{"formula": "rhombohedral Al₆C₃N₂", "sg": "R3̄m", "case": "(0001)-oriented surface, top layer Al, then C", "xc": "r2SCAN", "WF [eV]": 3.64}
{"formula": "NbRu", "sg": "P4/mmm", "case": "(001) surface, ending in Ru over Nb", "xc": "r2SCAN", "WF [eV]": 4.22}
{"formula": "Co2VSi", "sg": "Fm-3m", "case": "(110) surface, ending in Co2VSi over Co2VSi", "xc": "r2SCAN", "WF [eV]": 4.65}
{"formula": "orthorhombic LaCo₅ intermetallic", "sg": "Imma", "case": "(011)-oriented surface, top layer La, then 2 Co", "xc": "r2SCAN", "WF [eV]": 2.72}
{"formula": "Y2Pd2In", "sg": "P4/mbm", "case": "(110) surface, ending in Pd over Y2Pd2", "xc": "r2SCAN", "WF [eV]": 3.98}
{"formula": "cubic TiIr intermetallic", "sg": "Pm3̄m", "case": "(111)-oriented surface, top layer half a layer of Ir, then Ti", "xc": "r2SCAN", "WF [eV]": 4.18}
{"formula": "Sr5V3O12(O2)", "sg": "P63/m", "case": "(10-10) surface, ending in Sr (out of Sr2O2) over O", "xc": "r2SCAN", "WF [eV]": 3.63}
{"formula": "orthorhombic Sr₃Ag₄Sb₄ (strontium silver antimonide)", "sg": "Immm", "case": "(100)-oriented surface, top layer Sr₃Ag₄Sb₄, then Sr₃Ag₄Sb₄", "xc": "r2SCAN+rVV10", "WF [eV]": 3.79}
{"formula": "B2 YbTl", "case": "(100)-oriented surface, top layer Tl, then Yb", "xc": "r2SCAN", "WF [eV]": 3.99}
{"formula": "tetragonal Sc₅BSe₄", "sg": "I4/m", "case": "(101)-oriented surface, top layer half a layer of Sc, then Se", "xc": "r2SCAN", "WF [eV]": 3.33}
{"formula": "La2Zn17", "sg": "R-3m", "case": "(11-20) surface, ending in La2Zn5 over 2 Zn", "xc": "r2SCAN", "WF [eV]": 3.50}
{"formula": "orthorhombic CaAg intermetallic", "sg": "Cmcm", "case": "(110)-oriented surface, top layer Ag, then Ca", "xc": "r2SCAN", "WF [eV]": 3.44}
{"formula": "trigonal Li₁₃Sn₅ intermetallic", "sg": "P3̄m1", "case": "(101̄0)-oriented surface, top layer Li₄Sn₂, then Li₄Sn₂", "xc": "r2SCAN", "WF [eV]": 3.45}
{"formula": "trigonal Zr₃CN₂", "sg": "P3̄m1", "case": "(101̄1)-oriented surface, top layer Zr, then C", "xc": "r2SCAN", "WF [eV]": 2.96}
{"formula": "orthorhombic HfZr₂NiRh₂Al₃", "sg": "Amm2", "case": "(011)-oriented surface, top layer Al, then ZrNiAl, Al, Rh and Hf", "xc": "r2SCAN", "WF [eV]": 4.12}
{"formula": "hexagonal ScTaN₂ (scandium tantalum nitride)", "sg": "P6₃/mmc", "case": "(101̄1)-oriented surface, top layer half a layer of Sc, then Ta", "xc": "r2SCAN", "WF [eV]": 3.45}
{"formula": "trigonal Sr₃Mn₂WO₉ (strontium manganese tungsten oxide)", "sg": "P3̄m1", "case": "(011̄1)-oriented surface, top layer Sr₃O₃, then Mn₂WO₆", "xc": "r2SCAN", "WF [eV]": 1.76}
{"formula": "orthorhombic Ca₂Ru₂O₇ (calcium ruthenium oxide)", "sg": "Ima2", "case": "(101)-oriented surface, top layer half a layer of O, then O and 2 O", "xc": "r2SCAN", "WF [eV]": 5.22}
{"formula": "monoclinic PdAu₄ intermetallic", "sg": "C2/m", "case": "(110)-oriented surface, top layer Au, then Au and Pd", "xc": "r2SCAN", "WF [eV]": 5.11}
{"formula": "tetragonal BaCu₆As₂ (barium copper arsenide)", "sg": "P4/mmm", "case": "(001)-oriented surface, top layer half a layer of Ba, then As", "xc": "r2SCAN", "WF [eV]": 1.35}
{"formula": "tetragonal distrontium iridium tetroxide", "sg": "I4/mmm", "case": "(101)-oriented surface, top layer half a layer of Sr, then O", "xc": "r2SCAN", "WF [eV]": 2.10}
{"formula": "ZrAl8C7", "sg": "R-3m", "case": "(10-11) surface, ending in Al over C, Al, C, Al, C, Al, C, Al, C, Al and C", "xc": "r2SCAN", "WF [eV]": 4.71}
{"formula": "tetragonal HoIr₂Si₂ (holmium iridium silicide)", "sg": "I4/mmm", "case": "(101)-oriented surface, top layer Ir, then Si", "xc": "r2SCAN", "WF [eV]": 5.10}
{"formula": "cubic HfRh₃B (hafnium rhodium boride)", "sg": "Pm3̄m", "case": "(100)-oriented surface, top layer Rh₂B, then HfRh", "xc": "r2SCAN", "WF [eV]": 5.45}